Simulation summary

Crystal & Symmetry & System & Functional & Remark & Result \\
\hline
4H-SiC & P63mc & S on C's site next to a vacancy of C, 4H polytype, charge +1, spin 1/2, on the hexagonal site of C and the quasi-cubic site of C, about Cs symmetry, nucleus: C with 4 Si at 1.85 to 1.89 Å, 1.89 Å from the atom with the most spin, mean of 2 alike & r2SCAN on HSE06 geometries & - & local spin population from Voronoi analysis 0.017 electrons \\
HfC & Fm-3m, no. 225 & vacancy-mediated Pd diffusion, substitutional on the C site, paired with V_C & optB86b-vdW on r2SCAN geometries & not checked against measurements; activation energies built on it missed their lab check & activation energy for migration in three dimensions 3.61 eV; highest transition-state energy among the impurity hops, referenced to the ground-state impurity–vacancy complex 1.90 eV \\
InP & - & substitutional Co on the In site, most stable configuration of each charge state & DD-r2SCAN & - & relaxation volume in charge state -1 with the Fermi level at the valence band maximum -15.2 Å³; V_rel (q = -1, E_F = CBM) -29.2 Å³; formation energy shift per percent of tensile biaxial (001) strain, q = -1, at E_F = E_V 61 meV/%; dE^f/dε under [110] uniaxial tension, charge state -1, E_F = E_V 30 meV/% \\
PbSe & Fm-3m, no. 225 & cleavage on the (111) plane, cleavage between adjacent Se and Pb planes spaced 1.78 Å apart & HSE06 on r2SCAN geometries & not checked against measurements; may depend on the slab's thickness & relaxed work of separation W_sep in the 1×1 surface cell (both surfaces combined) 1.865 J/m^2 \\
the first transition state in the aqueous cleavage of the Si-O bond of SiH(GeH3)2-OH (a cluster model of SiGe) by OH⁻ & - & 3 further explicit waters, etchant at 1 mol/L, associative path; at this point: Si-O forms & B3LYP-D4/C-PCM & - & distance between the central Si and the leaving O 1.677 Å; magnitude of the imaginary vibrational frequency 82 1/cm; interatomic distance r(Si-O) for the developing bond 2.565 Å; angle between the incoming and leaving groups at the reaction center 77 deg \\
perovskite BaZrO3 with 2 Nd substituting for Ba and 1 Ba vacancy per 8 formula units & - & lowest-energy supercell configuration found, free of stress, orthorhombic Pmm2, pseudocubic cell edges a ≤ b ≤ c & r2SCAN+rVV10 & not checked against measurements; includes local shifts around the defects & polar displacement parallel to a averaged over zirconium sites 0.066 Å; average polar displacement of Zr along b 0.000 Å; average polar displacement of Zr along c 0.000 Å \\
La interstitial in a-Si4O5N2 & - & defect charge +3, E_F at mid-gap, mean over cells (lowest-energy site in each) & r2SCAN meta-GGA & not checked against measurements; a learned potential made the glass & solution energy with respect to elemental bulk La 0.04 eV; solution energy relative to a free La atom -3.89 eV \\
fluorinated In2O3(111) surface of the bixbyite phase at a F coverage of 3.4 nm⁻² & - & reaction In(OCH3)* + F* + CH3OH(g) → In(OCH3)2* + HF(g) at a top In atom (originally bonded to 3 O and 3 F), 1.78 nm² surface cell & ωB97M-V//r2SCAN+rVV10 & not checked against measurements & energy change on ligand uptake 0.11 eV \\
clean MgO(100) surface & - & C atom (bonded to O and Mo, and to O of the surface) of intact adsorbed Mo(CO)6, adsorption density 0.71 nm⁻² & PBEsol ΔSCF on r2SCAN+rVV10 geometries & its lab check passed, but had no case like this; a bond of the surface opens; less sure, as electrons probably drifted into a level that the hole pulls down & BE(C 1s) relative to E_vac of the surface prior to adsorption (single-line experimental calibration) 291.48 eV \\
a single Bi adatom on Pd(100) & - & - & GGA-PBEsol & - & shortest interatomic distance to Pd at the top of the lowest hopping barrier 2.53 Å; perpendicular height at the transition state for the most favourable hop, referenced to the clean surface's highest atom 2.00 Å; Bader charge in the transition state (TS) of the easiest hop 0.56 e; magnitude of the adatom's Hirshfeld spin moment at the transition state of the lowest-barrier hop 0.00 μ_B \\
wurtzite AlN & P63mc & Hf on Al's site next to Ti on Al's site, charge -1, spin 3/2, about C1 symmetry, nucleus: Al with 4 N at 1.82 to 1.91 Å, 3.12 Å from the atom with the most spin & r2SCAN on HSE06 geometries & the ground state is unsure; the isotropic part lacks core polarization & ²⁷Al Fermi contact coupling A_iso 13.4 MHz; ²⁷Al anisotropic hyperfine constant b (A∥ = a + 2b) 0.76 MHz \\
amorphous InZnO_x (In/Zn = 5/1) & - & O atom (bonded to 3 In; to 4 In without the defect; 3.12 Å from the defect) at interstitial H (charge +1; as a hydroxyl; nearest metals In at 2.6 Å, In at 2.8 Å, In at 2.9 Å, In at 2.9 Å and In at 3.1 Å) & r2SCAN meta-GGA & such values missed their lab check; a learned potential made the glass & electric quadrupole coupling constant C_Q of the O-17 nucleus -2.32 MHz; η_Q 0.64 \\
clean anatase-TiO2(101) slab & - & F atom (in C4F6; bonded to C; F-C 1.34 Å; one of 3 alike) of reacted hexafluorobutadiene (rearranged), adsorption density 0.86 nm⁻² & HSE06 ΔSCF on r2SCAN+rVV10 geometries & not checked against measurements; other products may be lower & core-level F 1s binding-energy shift relative to F bonded to C in gaseous C4F6, F-C 1.31 Å -1.28 eV \\
Pmc21 MgZnO2 doped with 2.6×10^21 cm^-3 Sb on Zn sites (12.5% substitution) & - & ordered alloy, periodic neutral dopants, undoped r2SCAN lattice, site symmetry m, no SOC & TASK on r2SCAN geometries & not checked against measurements; the host is distorted throughout the cell; another form is close in energy, and other methods may prefer it & VBM shift upon doping, with host-core alignment -0.118 eV; spectral weight retained by the valence band edge 83 %; Sb share of the VB edge 0.2 %; minority-spin VBM minus majority-spin VBM 0.021 eV \\
fluorinated α-Al2O3(0001), with 10.2 F per nm² & - & top Al atom (originally bonded to 3 F and 3 O) carrying 1 Br (the surface has 1 F fewer), in a rebuilt form of the surface, 1.37 nm² cell & r2SCAN+rVV10 & the surface has many rebuilt forms, and lower ones may exist & distance the Al atom is displaced outwards 0.02 Å; no. of Al-surface bonds left 5 \\
PtAl2 & Fm-3m & S trapped at a vacancy of Al, S next to 4 Pt and 6 Al, including the vacancy's formation, S taken from H2S with release of H2, removed Al referred to the pure element & RPBE on rescaled r2SCAN geometries & not checked against measurements & solution energy E_sol excluding zero-point energy 1.84 eV; solution energy including r2SCAN zero-point energy 1.74 eV \\